Computed values

hexafluoroacetylacetone (enol) adsorbed on fluorinated bixbyite Y2O3(111), with 3.1 bridging F per nm², coverage 0.52 per nm², intact | r²SCAN+rVV10 (remark: at best metastable, as a reacted form is lower in r2SCAN+rVV10) | shortest bond from adsorbate C to surface Y 2.71 Å | shortest bond from adsorbate F to surface Y 2.49 Å | shortest bond from adsorbate O to surface Y 2.42 Å | shortest bond from adsorbate C to surface O 1.41 Å | largest change in C-C bond length on adsorption 0.147 Å | largest change in C-O bond length on adsorption 0.109 Å